silica (SiO$_2$) (P2$_1$2$_1$2$_1$, orthorhombic), (001) in-plane biaxial strain of +1%; HSE; calculated band gap 7.36 eV [lab value: unstrained SiO2 (phase not stated): band gap 9.0 eV (indirect)]
Al$_3$Fe$_2$RhTa$_3$ (P$\bar{6}$2m, hexagonal); optB86b-vdW; calculated band gap 0.00 eV